Q: What does PBE0 give for Ca4SnGeTe6 in C2/m (remark: doubtful: the cell and its end members may not have kept one structure)?
A: The Ca2SnTe3–Ca2GeTe3 mixing energy (Immm endmembers as reference) is 0.597 meV atom⁻¹.